First-principles data

1. Cs2LaCeS4 in P-3m1: r2SCAN+rVV10 principal EFG component V_zz at the Cs site -14.5 ×10²¹ V/m², cesium electric field gradient (EFG) asymmetry parameter 0.00, unsigned quadrupole coupling constant (QCC) of Cs 1.20 MHz, position of the highest-frequency peak in the cesium NQR spectrum 0.258 MHz, principal EFG component V_zz at the La site 5.91 ×10²¹ V/m², lanthanum electric field gradient (EFG) asymmetry parameter 0.00
2. CuGe₂IrLa in I4̄m2: r2SCAN principal EFG component V_zz at the La site -3.91 ×10²¹ V/m², lanthanum electric field gradient (EFG) asymmetry parameter 0.00, unsigned quadrupole coupling constant (QCC) of La 19.5 MHz, position of the highest-frequency peak in the lanthanum NQR spectrum 4.17 MHz, principal EFG component V_zz at the Cu site 2.83 ×10²¹ V/m², copper electric field gradient (EFG) asymmetry parameter 0.00
3. Mn₄P₂Y in P4₂/mnm: r2SCAN principal EFG component V_zz at the Y site -1.03 ×10²¹ V/m², yttrium electric field gradient (EFG) asymmetry parameter 0.25, principal EFG component V_zz at the Mn site -3.67 ×10²¹ V/m², manganese electric field gradient (EFG) asymmetry parameter 0.34, unsigned quadrupole coupling constant (QCC) of Mn 29.3 MHz, position of the highest-frequency peak in the manganese NQR spectrum 8.58 MHz
4. La2In5Bi5 in C2/m: r2SCAN+rVV10 principal EFG component V_zz at the La site 3.12 ×10²¹ V/m², lanthanum electric field gradient (EFG) asymmetry parameter 0.73, unsigned quadrupole coupling constant (QCC) of La 15.6 MHz, position of the highest-frequency peak in the lanthanum NQR spectrum 3.14 MHz
5. NiP₈Ta in P3̄1c: r2SCAN principal EFG component V_zz at the Ta site 4.10 ×10²¹ V/m², tantalum electric field gradient (EFG) asymmetry parameter 0.00, unsigned quadrupole coupling constant (QCC) of Ta 314 MHz, position of the highest-frequency peak in the tantalum NQR spectrum 67.4 MHz, principal EFG component V_zz at the Ni site 0.21 ×10²¹ V/m², nickel electric field gradient (EFG) asymmetry parameter 0.00
6. GaLiNa₂P₂ in Cmce: r2SCAN principal EFG component V_zz at the Li site 0.013 ×10²¹ V/m², lithium electric field gradient (EFG) asymmetry parameter 0.18, unsigned quadrupole coupling constant (QCC) of Li 0.013 MHz, position of the highest-frequency peak in the lithium NQR spectrum 0.006 MHz, principal EFG component V_zz at the Ga site 0.33 ×10²¹ V/m², gallium electric field gradient (EFG) asymmetry parameter 0.18
7. PbC₁₂N₄H₁₀Cl₂ in P1̄: r2SCAN+rVV10 principal EFG component V_zz at the Pb site -1.33 ×10²¹ V/m², lead electric field gradient (EFG) asymmetry parameter 0.97, principal EFG component V_zz at the Cl site -3.98 ×10²¹ V/m², chlorine electric field gradient (EFG) asymmetry parameter 0.24, unsigned quadrupole coupling constant (QCC) of Cl 7.86 MHz, position of the highest-frequency peak in the chlorine NQR spectrum 3.97 MHz
8. Ba₂CoCu₂O₇Y in Pmmm: r2SCAN+U principal EFG component V_zz at the Cu site -8.06 ×10²¹ V/m², copper electric field gradient (EFG) asymmetry parameter 0.02, unsigned quadrupole coupling constant (QCC) of Cu 42.9 MHz, position of the highest-frequency peak in the copper NQR spectrum 21.4 MHz, principal EFG component V_zz at the Co site -11.9 ×10²¹ V/m², cobalt electric field gradient (EFG) asymmetry parameter 0.64
9. GaMn₂Nb in P4/mmm: r2SCAN principal EFG component V_zz at the Mn site -1.66 ×10²¹ V/m², manganese electric field gradient (EFG) asymmetry parameter 0.00, unsigned quadrupole coupling constant (QCC) of Mn 13.2 MHz, position of the highest-frequency peak in the manganese NQR spectrum 3.97 MHz, principal EFG component V_zz at the Nb site 4.30 ×10²¹ V/m², niobium electric field gradient (EFG) asymmetry parameter 0.00
10. AlBa₂Si₃Zn₄ in P4̄m2: r2SCAN principal EFG component V_zz at the Ba site 5.02 ×10²¹ V/m², barium electric field gradient (EFG) asymmetry parameter 0.61, unsigned quadrupole coupling constant (QCC) of Ba 28.6 MHz, position of the highest-frequency peak in the barium NQR spectrum 15.2 MHz, principal EFG component V_zz at the Al site -3.73 ×10²¹ V/m², aluminum electric field gradient (EFG) asymmetry parameter 0.00
11. CSc₂ in P3̄m1: r2SCAN principal EFG component V_zz at the Sc site 0.14 ×10²¹ V/m², scandium electric field gradient (EFG) asymmetry parameter 0.00, unsigned quadrupole coupling constant (QCC) of Sc 0.724 MHz, position of the highest-frequency peak in the scandium NQR spectrum 0.155 MHz, principal EFG component V_zz at the C site 0.57 ×10²¹ V/m², carbon electric field gradient (EFG) asymmetry parameter 0.00
12. Ca₂Ni₃Si₄Zn in P4̄m2: r2SCAN principal EFG component V_zz at the Ca site 1.41 ×10²¹ V/m², calcium electric field gradient (EFG) asymmetry parameter 0.40, unsigned quadrupole coupling constant (QCC) of Ca 1.39 MHz, position of the highest-frequency peak in the calcium NQR spectrum 0.293 MHz, principal EFG component V_zz at the Zn site -0.62 ×10²¹ V/m², zinc electric field gradient (EFG) asymmetry parameter 0.00
13. CaSrTe₂ in P4/mmm: r2SCAN+rVV10 principal EFG component V_zz at the Sr site 0.06 ×10²¹ V/m², strontium electric field gradient (EFG) asymmetry parameter 0.00, unsigned quadrupole coupling constant (QCC) of Sr 0.441 MHz, position of the highest-frequency peak in the strontium NQR spectrum 0.073 MHz, principal EFG component V_zz at the Ca site -0.033 ×10²¹ V/m², calcium electric field gradient (EFG) asymmetry parameter 0.00
14. LaYbOs2Si2 in P4mm: r2SCAN principal EFG component V_zz at the La site -9.06 ×10²¹ V/m², lanthanum electric field gradient (EFG) asymmetry parameter 0.00, unsigned quadrupole coupling constant (QCC) of La 45.1 MHz, position of the highest-frequency peak in the lanthanum NQR spectrum 9.67 MHz
15. Ag2SnSe3 in Cmc21: r2SCAN+rVV10 principal EFG component V_zz at the Ag site 4.12 ×10²¹ V/m², silver electric field gradient (EFG) asymmetry parameter 0.69, principal EFG component V_zz at the Sn site -12.2 ×10²¹ V/m², tin electric field gradient (EFG) asymmetry parameter 0.63
16. FrH₃Rb₂ in P3̄m1: r2SCAN+rVV10 principal EFG component V_zz at the Fr site -15.9 ×10²¹ V/m², francium electric field gradient (EFG) asymmetry parameter 0.00, principal EFG component V_zz at the Rb site 1.50 ×10²¹ V/m², rubidium electric field gradient (EFG) asymmetry parameter 0.00, unsigned quadrupole coupling constant (QCC) of Rb 4.84 MHz, position of the highest-frequency peak in the rubidium NQR spectrum 2.42 MHz
17. Br₄Li₂Zn in Pnma: r2SCAN principal EFG component V_zz at the Zn site -1.32 ×10²¹ V/m², zinc electric field gradient (EFG) asymmetry parameter 0.40, unsigned quadrupole coupling constant (QCC) of Zn 3.91 MHz, position of the highest-frequency peak in the zinc NQR spectrum 1.14 MHz
18. Cs₃F₃Mo₂O₆ in P6₃/mmc: r2SCAN principal EFG component V_zz at the Mo site 10.1 ×10²¹ V/m², molybdenum electric field gradient (EFG) asymmetry parameter 0.00, unsigned quadrupole coupling constant (QCC) of Mo 5.36 MHz, position of the highest-frequency peak in the molybdenum NQR spectrum 1.61 MHz, principal EFG component V_zz at the O site 1.86 ×10²¹ V/m², oxygen electric field gradient (EFG) asymmetry parameter 0.69
19. AgInSnSe4 in Imma: r2SCAN+rVV10 principal EFG component V_zz at the Sn site -3.53 ×10²¹ V/m², tin electric field gradient (EFG) asymmetry parameter 0.42
20. Y2Ir3ZnGa4 in P-4m2: r2SCAN principal EFG component V_zz at the Y site 6.39 ×10²¹ V/m², yttrium electric field gradient (EFG) asymmetry parameter 0.04, principal EFG component V_zz at the Zn site 3.91 ×10²¹ V/m², zinc electric field gradient (EFG) asymmetry parameter 0.00, unsigned quadrupole coupling constant (QCC) of Zn 11.5 MHz, position of the highest-frequency peak in the zinc NQR spectrum 3.46 MHz
21. IrPdSnZn in I4̄m2: r2SCAN principal EFG component V_zz at the Pd site 4.98 ×10²¹ V/m², palladium electric field gradient (EFG) asymmetry parameter 0.00, unsigned quadrupole coupling constant (QCC) of Pd 79.4 MHz, position of the highest-frequency peak in the palladium NQR spectrum 23.8 MHz, principal EFG component V_zz at the Zn site -2.45 ×10²¹ V/m², zinc electric field gradient (EFG) asymmetry parameter 0.00
22. Al₂Ge₂La₅ in Cmce: r2SCAN principal EFG component V_zz at the Al site -1.23 ×10²¹ V/m², aluminum electric field gradient (EFG) asymmetry parameter 0.80, unsigned quadrupole coupling constant (QCC) of Al 4.37 MHz, position of the highest-frequency peak in the aluminum NQR spectrum 1.19 MHz, principal EFG component V_zz at the Ge site 3.88 ×10²¹ V/m², germanium electric field gradient (EFG) asymmetry parameter 0.22
23. Ge₁₂NdPt₄ in Im3̄: r2SCAN principal EFG component V_zz at the Nd site 0.00 ×10²¹ V/m², principal EFG component V_zz at the Ge site 5.25 ×10²¹ V/m², germanium electric field gradient (EFG) asymmetry parameter 0.11, unsigned quadrupole coupling constant (QCC) of Ge 24.9 MHz, position of the highest-frequency peak in the germanium NQR spectrum 4.14 MHz
24. BaBr₆K₂Mg in P2₁/c: r2SCAN+rVV10 principal EFG component V_zz at the K site -1.07 ×10²¹ V/m², potassium electric field gradient (EFG) asymmetry parameter 0.59, unsigned quadrupole coupling constant (QCC) of K 1.55 MHz, position of the highest-frequency peak in the potassium NQR spectrum 0.822 MHz, principal EFG component V_zz at the Ba site -1.22 ×10²¹ V/m², barium electric field gradient (EFG) asymmetry parameter 0.89
25. Mn₂S₆SnTl₂ in C2/m: r2SCAN principal EFG component V_zz at the Sn site -3.68 ×10²¹ V/m², tin electric field gradient (EFG) asymmetry parameter 0.33
26. AlBaBi₂ in P4/nmm: r2SCAN+rVV10 principal EFG component V_zz at the Ba site 7.39 ×10²¹ V/m², barium electric field gradient (EFG) asymmetry parameter 0.00, unsigned quadrupole coupling constant (QCC) of Ba 42.2 MHz, position of the highest-frequency peak in the barium NQR spectrum 21.1 MHz, principal EFG component V_zz at the Al site -2.36 ×10²¹ V/m², aluminum electric field gradient (EFG) asymmetry parameter 0.00
27. F₄FeSr in I4/mcm: r2SCAN+U principal EFG component V_zz at the F site 4.63 ×10²¹ V/m², fluorine electric field gradient (EFG) asymmetry parameter 0.49
28. FeO₈Se₂Tl in R3̄: r2SCAN+U principal EFG component V_zz at the Tl site 9.00 ×10²¹ V/m², thallium electric field gradient (EFG) asymmetry parameter 0.00, principal EFG component V_zz at the Fe site -0.72 ×10²¹ V/m², iron electric field gradient (EFG) asymmetry parameter 0.02, principal EFG component V_zz at the Se site -6.05 ×10²¹ V/m², selenium electric field gradient (EFG) asymmetry parameter 0.00
29. PtScZn₁₁ in C2/m: r2SCAN principal EFG component V_zz at the Sc site -0.61 ×10²¹ V/m², scandium electric field gradient (EFG) asymmetry parameter 0.59, unsigned quadrupole coupling constant (QCC) of Sc 3.26 MHz, position of the highest-frequency peak in the scandium NQR spectrum 0.674 MHz
30. LaAu3Ga4 in P4/mmm: r2SCAN principal EFG component V_zz at the La site 10.8 ×10²¹ V/m², lanthanum electric field gradient (EFG) asymmetry parameter 0.00, unsigned quadrupole coupling constant (QCC) of La 53.9 MHz, position of the highest-frequency peak in the lanthanum NQR spectrum 11.6 MHz, principal EFG component V_zz at the Ga site -2.60 ×10²¹ V/m², gallium electric field gradient (EFG) asymmetry parameter 0.16
31. Si₂TaTi₂ in P4/mbm: r2SCAN principal EFG component V_zz at the Ti site -1.81 ×10²¹ V/m², titanium electric field gradient (EFG) asymmetry parameter 0.14, unsigned quadrupole coupling constant (QCC) of Ti 10.8 MHz, position of the highest-frequency peak in the titanium NQR spectrum 2.31 MHz, principal EFG component V_zz at the Ta site -0.27 ×10²¹ V/m², tantalum electric field gradient (EFG) asymmetry parameter 0.00
32. AlMnNi₁₄ in P4/mmm: r2SCAN principal EFG component V_zz at the Mn site -0.43 ×10²¹ V/m², manganese electric field gradient (EFG) asymmetry parameter 0.00, unsigned quadrupole coupling constant (QCC) of Mn 3.40 MHz, position of the highest-frequency peak in the manganese NQR spectrum 1.02 MHz, principal EFG component V_zz at the Al site -0.12 ×10²¹ V/m², aluminum electric field gradient (EFG) asymmetry parameter 0.00